First-principles data

According to r²SCAN+rVV10, Bi2SeS2 (space group Immm, No. 71) has a mean Bader charge (Bi) of 1.34 e, a mean Bader charge (Se) of -0.85 e and a mean Bader charge (S) of -0.91 e.

According to r2SCAN, Pd2SbTe (space group P-6m2) has a states at Fermi level with spin-orbit coupling of 0.49 per eV per atom.

According to r2SCAN, PaFeH5 (space group Immm, No. 71) has a sizes of spin moments (with spin-orbit coupling, Pa) of 0.45 μB and a sizes of spin moments (with spin-orbit coupling, Fe) of 0.65 μB.

According to r²SCAN shifted to the HSE06 gap, EuCuF6 (space group R-3, No. 148) has a refractive index at long wavelengths of 1.61, an electronic permittivity of 2.60, a refractive index at 589 nm of 1.64, a birefringence at long wavelengths of 0.053, a birefringence at 589 nm of 0.067 and a Abbe number of 25.

At the r²SCAN+rVV10 level, Sr5InSe6 (space group C2/m, No. 12) shows a mean Bader basin volume (Sr) of 19.4 Å³, a mean Bader basin volume (In) of 23.1 Å³ and a mean Bader basin volume (Se) of 39.4 Å³.

At the r²SCAN+U shifted to the HSE06 gap level, V4O9 (space group C2/m, No. 12) shows a refractive index at 589 nm (along b) of 2.26, a refractive index at 589 nm (at 14° from c) of 2.27 and a refractive index at 589 nm (at 14° from a) of 2.32.

At the r2SCAN level, SrAuP (space group P63/mmc) shows an elastic constant (C11) of 159 GPa, an elastic constant (C12) of 59.3 GPa, an elastic constant (C13) of 33.4 GPa, an elastic constant (C33) of 96.2 GPa and an elastic constant (C44) of 34.1 GPa.

At the r2SCAN level, Li4PuO4 (space group C2/m) shows a hole mass (at 12° from the normal to the ab plane) of 9.0 m_e and a hole mass (along b) of 46 m_e.

According to r2SCAN, La2IrSn8 (space group P4/mmm, No. 123) has an energy of formation of -0.5 eV/atom.

According to r2SCAN, ScMgPtAu (space group F-43m) has a wavelength (dip in reflectance) of 390 nm and a reflectance (dip in reflectance) of 31 %.

At the r2SCAN level, BaCuP (space group P6_3/mmc, No. 194) shows an interband ε2 (0.5 eV) of 0.45, an interband ε2 (0.75 eV) of 0.13, an interband ε2 (1 eV) of 1.3, an interband ε2 (1.25 eV) of 2.3, an interband ε2 (1.5 eV) of 3.3 and an interband ε2 (2 eV) of 12.

According to r²SCAN+U, Ba3CuRu2O9 (space group C2/m, No. 12) has a mean Bader charge (Ba) of 1.60 e, a mean Bader charge (Cu) of 1.30 e, a mean Bader charge (Ru) of 2.06 e and a mean Bader charge (O) of -1.14 e.

According to r2SCAN, La3Pt4Al7 (space group C2/m, No. 12) has a mean Bader basin volume (La) of 20.7 Å³, a mean Bader basin volume (Pt) of 33.2 Å³ and a mean Bader basin volume (Al) of 11.5 Å³.

According to r2SCAN, CuInZrTe2S (space group Cmcm, No. 63) has a bulk modulus of 37 GPa.

At the HSE06 level, USeF (space group P-6m2, No. 187) shows a calculated gap of one spin of 2.49 eV.

At the r²SCAN+rVV10 level, RbK3Br4 (space group Cmmm, No. 65) shows a nearest neighbours (K–Br) of 3.25 Å and a nearest neighbours (Rb–Br) of 3.37 Å.

According to r²SCAN+rVV10, Hg4CdAs2I4 (space group P21) has a bulk over shear modulus of 4.45, a longitudinal sound speed of 2.30 km/s, a transverse sound speed of 0.96 km/s, a mean sound speed of 1.08 km/s, a Debye temperature of 99 K and a minimum lattice thermal conductivity of 0.22 W/(m K).

At the r2SCAN level, Li8HgGa2 (space group R-3m, No. 166) shows a states at Fermi level with spin-orbit coupling of 0.34 per eV per atom.

According to r2SCAN, La2TiPd3Sn4 (space group P-4m2, No. 115) has a states at the Fermi level per eV per atom of its element (La 5d) of 0.44, a states at the Fermi level per eV per atom of its element (La 4f) of 0.068, a states at the Fermi level per eV per atom of its element (Ti 3d) of 1.09, a states at the Fermi level per eV per atom of its element (Pd 4d) of 0.20, a states at the Fermi level per eV per atom of its element (Sn 5s) of 0.028 and a states at the Fermi level per eV per atom of its element (Sn 5p) of 0.29.

According to r2SCAN, Sr2Pd6GeBi (space group C2/m, No. 12) has an interband ε2 (0.5 eV) of 63, an interband ε2 (0.75 eV) of 30, an interband ε2 (1 eV) of 21, an interband ε2 (1.25 eV) of 19, an interband ε2 (1.5 eV) of 20 and an interband ε2 (2 eV) of 16.

According to HSE06, BiCu6O8Br (space group Fm-3m) has a sizes of the largest moments within atomic spheres (Cu) of 0.71 μB.

At the HSE06 level, PuH2Br (space group R-3m, No. 166) shows a calculated band gap of 3.1 eV.

According to r2SCAN, Sc2IO6 (space group P42/mnm) has an absorption of a small sphere in water (400 to 700 nm) of 3.0 μm²/μm³ and an absorption of a small sphere in water (700 to 1350 nm) of 0.86 μm²/μm³.

At the r2SCAN level, Mg14ZnSn (space group Amm2) shows an electrons per atom (filled shells, Zn 3d) of 10, a band centre from the Fermi level (filled shells, Zn 3d) of -7.43 eV, an electrons per atom (filled shells, Sn 5s) of 1.9, a band centre from the Fermi level (filled shells, Sn 5s) of -7.54 eV, an electrons per atom (filled shells, Sn 5p) of 4.1 and a band centre from the Fermi level (filled shells, Sn 5p) of -3.05 eV.

At the r²SCAN+rVV10 level, C18H12Br2 (space group P21/c) shows a shear modulus of 5.0 GPa, a Young's modulus of 13.4 GPa, a Poisson ratio of 0.33, a density of 1.90 g/cm³, a hydrostatic bulk modulus of 13.1 GPa and a universal anisotropy index of 6.2.

At the r²SCAN+rVV10 level, PdPtTe4 (space group P2/m) shows a permittivity at 633 nm (ε1) of -16 and a permittivity at 633 nm (ε2) of 28.

At the r²SCAN+U level, NiMoO(PO4)2 (space group Pnma, No. 62) shows an electron mass (along b) of 1.6 m_e, an electron mass (along a) of 15 m_e and an electron mass (along c) of 44 m_e.

At the r2SCAN level, ScTiZn2 (space group Fm-3m, No. 225) shows a reflectance (450 nm) of 49 %, a reflectance (550 nm) of 42 %, a reflectance (633 nm) of 50 % and a reflectance (650 nm) of 52 %.

According to r2SCAN, CaMg2Al9 (space group R-3m) has a volume of 19 Å³/atom.

At the r2SCAN level, Sr2RhPdSn4 (space group Amm2, No. 38) shows a reflectance (450 nm) of 44 %, a reflectance (550 nm) of 41 %, a reflectance (633 nm) of 43 % and a reflectance (650 nm) of 44 %.

According to r²SCAN+rVV10, EuGe2I6 (space group C2/m) has an other spins edge below the valence band top of 2.09 eV and an other spins edge above the conduction band bottom of 0.01 eV.

According to r²SCAN+rVV10, Y2SnTe (space group P4/mmm) has a mean Bader charge (Y) of 1.66 e, a mean Bader charge (Sn) of -1.84 e and a mean Bader charge (Te) of -1.48 e.